| Crystal | Space group | Functional | Calculated energy band gap [eV] |
|---|---|---|---|
| ordered ZnSe0.2S0.8 | I-4m2 | r²SCAN | 2.43 |